## YScO₃(100) [Pnma]/La₂O₃(110) [Ia3̄] interface, fit 2
r²SCAN+rVV10 with HSE06 band edges results
valence band discontinuity ΔE_v (positive if higher in YScO₃): -0.339 eV
conduction band discontinuity ΔE_c (positive if higher in YScO₃): 1.05 eV

## Pm-3m TlCl(100) on Pm-3m CsCl(110)
r²SCAN+rVV10 with HSE06 band edges results
valence band discontinuity ΔE_v (positive if higher in TlCl): 1.74 eV
conduction band discontinuity ΔE_c (positive if higher in TlCl): -2.59 eV

## Mg₃P₂(110) [Ia3̄]/MgAl₂O₄(110) [Fd3̄m] interface
r²SCAN+rVV10 with HSE06 band edges results
valence band discontinuity ΔE_v (positive if higher in Mg₃P₂): 3.48 eV
conduction band discontinuity ΔE_c (positive if higher in Mg₃P₂): -1.56 eV

## Sb₂Se₃(100) [Pnma]/AlGaAs₂(100) [P4̄m2] [zincblende (110)] interface
r²SCAN+rVV10 with HSE06 band edges results
valence band discontinuity ΔE_v (positive if higher in Sb₂Se₃): -0.752 eV
conduction band discontinuity ΔE_c (positive if higher in Sb₂Se₃): -1.16 eV